Computed values

4H-SiC (P63mc), F on C's site next to Sc on Si's site, 4H polytype, charge +1, spin 1/2, on the hexagonal site of C and the quasi-cubic site of Si, about Cs symmetry, nucleus: C with 4 Si at 1.85 to 1.91 Å and 1 Sc at 2.94 Å, 1.85 Å from the atom with the most spin / r2SCAN on HSE06 geometries / atomic spin population (Voronoi partitioning) 0.071 electrons